First-principles data

crystal & system & theory & remark & result \\
\hline
amorphous HfO2 with 6.7 OH per nm² & butylsilane adsorbed, 1.19 nm² cell, gas at 10 Pa & transition-state theory on r2SCAN+rVV10 & not checked against measurements; one patch of a glass that a learned potential made & log10 θ_eq of the intact molecule at 250 °C, neglecting reactions -5.8 \\
bare Ru(0001) & reaction Co(CO)3(NO) → Co(CO)2(NO)* + CO* at a full inhibitor layer of (dimethylamino)trimethylsilane (bound by SiMe3(NMe2) → SiC5H14N* + ½ H2; 1.9 per nm²), 1.57 nm² cell & r2SCAN+rVV10 & the inhibitors move aside, over an unknown barrier & reacting Co–C bond distance at the saddle point 2.60 Å; reacting Co–Ru bond distance at the saddle point 2.58 Å; reacting C–Ru bond distance at the saddle point 2.04 Å \\
bare TiN(100) & reaction [C8H17O3P]H* + MoCl5 → [C8H17O3P]MoCl4* + HCl at a full inhibitor layer of octylphosphonic acid (bound by OctPO3H2 → PC8H18O3* + ½ H2; 5.0 per nm²), less one molecule per cell,, 1.78 nm² cell & r2SCAN+rVV10 & not checked against measurements; an unconfirmed saddle & apparent activation energy relative to the separated reactants -0.53 eV \\
clean Cu(111) & reaction Ru(tmm)(CO)3 → Ru(tmm)(CO)2* + CO* (Ru(tmm)(CO)3 = tricarbonyl(trimethylenemethane)ruthenium) at a full inhibitor layer of (dimethylamino)dimethyl(octyl)silane (bound by SiMe2(nOct)(NMe2) → SiC12H28N* + ½ H2; 1.3 per nm²), less one molecule per cell,, 1.48 nm² supercell & rev-vdW-DF2//r2SCAN+rVV10 & not checked against measurements & apparent activation energy relative to the separated reactants -0.17 eV; activation barrier relative to the adsorbed state 0.46 eV; shift of the transition-state energy by the inhibitor, inhibited less uninhibited surface, each at its best site -0.12 eV; reaction energy to the adsorbed products, relative to the separated reactants -1.07 eV \\
clean W(110) & tricarbonyl(cycloheptatriene)molybdenum adsorbed on a full inhibitor layer of butylphosphonic acid (bound by BuPO3H2 → PC4H10O3* + ½ H2; 5.4 per nm²), less one molecule per cell,, 1.48 nm² supercell & r2SCAN+rVV10 & the reference layer relaxed to a lower form & shortest O–H distance between the molecule and an inhibitor (O in the molecule, H in the inhibitor) 2.42 Å; h(Mo) of the precursor above the uppermost heavy atom of the unperturbed layer 1.9 Å; net molecular charge in the adsorbed state (Bader partitioning) -0.32 e \\
amorphous SiO2 with 4.1 OH per 100 Å² of surface & bis(cyclopentadienyl)nickel adsorbed, lateral cell area 1.45 nm², under 10 Pa of gas & transition-state theory on rev-vdW-DF2//r2SCAN+rVV10 & not checked against measurements; one patch of a glass that a learned potential made; the slab has a lower form & log10 θ_eq of the intact molecule at 250 °C, neglecting reactions -5.8 \\
amorphous Al2O3 with 7.2 OH per 100 Å² of surface & (cyclopentadienyl)indium adsorbed on a full inhibitor layer of (dimethylamino)trimethylsilane (bound by SiMe3(NMe2) + H* → SiC3H9* + C2H7N; 2.7 per nm²), 1.11 nm² supercell & HSE06-D3(BJ)//r2SCAN+rVV10 & not checked against measurements; one patch of a glass that a learned potential made; the slab has a lower form & adsorption energy for molecular (undissociated) adsorption, negative if favourable -0.66 eV \\